GaP (I-4m2), tin replacing gallium, 25% Sn doping, +2.4% biaxial strain in the (001) plane
functional: DFT-PBE
unit-cell parameter a: 3.985 Å
unit cell dimension c: 5.685 Å
average bond length at the dopant site (4 nearest neighbors): 2.627 Å
ΔV_atom/V_atom: 5.424 %